Calculated properties

* V3NbW2Ag2 intermetallic (Pmm2), under an applied pressure of 3 GPa: HSE06 density of states within about 0.2 eV of the Fermi level 0.782 states/eV per atom
* magnesium cadmium zinc telluride MgCd5ZnTe7 (R3m), ε_[11-20] = -2%, uniaxial: PBEsol volume 33.0 Å³ per atom
* ReTe2Cl12 (P-1): LDA magnetic moment 0.20 μB per atom
* strontium calcium ruthenium hydride SrCaRuH6 (F-43m): SCAN volume 11.2 Å³ per atom
* rutile NiO2: LDA (remark: doubtful: it includes the strain energy of another functional's geometry) formation energy -0.91 eV per atom
* chalcopyrite ZnGeP2 (I-42d), -1.5% (110) biaxial strain, out-of-plane dimension fixed: HSE06 theoretical smallest direct gap 1.927 eV, hole mass (harmonic mean over directions) 0.248 m_e, energy relative to the unstrained cell 5.960 meV/atom, mean in-plane stress, positive in tension -3.256 GPa; vs measured: unstrained ZnGeP2 (I-42d): smallest direct gap = 2.34 eV (300 K, reflectance spectra); unstrained ZnGeP2 (chalcopyrite, I-42d): hole mass = 0.5 m_e
* Co2Al2Sn intermetallic (P-3m1): r²SCAN volume 14.7 Å³ per atom
* cesium mercury aluminum telluride CsHg2AlTe4 (I222): PBEsol+D3(BJ) (remark: doubtful: it relaxed to a cell whose proportions differ from the given one's by over 8%) formation energy -0.39 eV per atom
* titanium manganese telluride TiMnTe4 (C2/m): rev-vdW-DF2 density of states within about 0.2 eV of the Fermi level 0.634 states/eV per atom, spin polarisation near the Fermi level 3.53 %, largest spin moment on one atom 2.920 μB
* VW7 intermetallic (P4/mmm): HSE12 density of states within about 0.2 eV of the Fermi level 0.254 states/eV per atom
* indium mercury selenide In4HgSe3 (P2/c): PET-MAD-S 1.6 (machine-learned potential) shear modulus (Hill average) 17.11 GPa, Young's modulus (Hill average) 45.06 GPa, Poisson's ratio (Hill average) 0.317, longitudinal speed of sound in a polycrystal 2.976 km/s, transverse speed of sound in a polycrystal 1.541 km/s, elastic Debye temperature 173.7 K
* Ta2RhNi8 intermetallic (C2/m): MACE-MPA-0 (machine-learned potential) volume 12.4 Å³ per atom
* In8N4P2SbAs (Cm): PET-OMat-S (machine-learned potential) formation energy 0.13 eV per atom
* NbV2Se4Te2 (P3m1), spin-paired calculation: LDA density of states within about 0.2 eV of the Fermi level 1.297 states/eV per atom
* ordered Cs2KSb0.5P0.5 (P-6m2): HSE06 volume 47.0 Å³ per atom
* Al2Se3 (C2/c): r²SCAN lattice constant a 6.448 Å, lattice constant b 11.13 Å, lattice constant c 6.274 Å, density 4.529 g/cm³, mean distance to the nearest neighbour 2.475 Å, β of the conventional cell 108.7 °; vs measured: Al2Se3 (defect wurtzite, P63mc): density = 3.91 g/cm³
* TaPt6Sn intermetallic (P4/mmm): r²SCAN density 19.03 g/cm³, mean distance to the nearest neighbour 2.776 Å, lattice constant a 3.994 Å, lattice constant c 8.043 Å, mean distance from the Sn site to its 12 nearest neighbours 2.881 Å
* magnesium scandium oxide MgSc2O4 (Cmce): mBJ electron effective mass 1.65 electron masses
* BaAg2SiSe2Te2 (Fmm2), ε_[001] = +1%, uniaxial: HSE06 volume 29.5 Å³ per atom
* Hf3Pt2FeAl3 intermetallic (P-62m): LDA magnetic moment 0.09 μB per atom
* K3SeO4F (P-43m), on the lattice of K3TeO4F: r²SCAN theoretical smallest direct gap 4.739 eV
* CsAlTe2 (Ama2): TASK (remark: doubtful) hole mass (harmonic mean over directions) 1.626 m_e
* manganese gallium silicide Mn3Ga2Si (Cmmm), constrained to the Mn3Al2Si lattice: PBEsol longitudinal speed of sound in a polycrystal 5.809 km/s, transverse speed of sound in a polycrystal 2.936 km/s, elastic Debye temperature 426.3 K
* FeCo3Ni12 intermetallic (P4/mmm): MACE-MPA-0 (machine-learned potential) (remark: without LO-TO splitting) highest zone-center phonon 263 cm⁻¹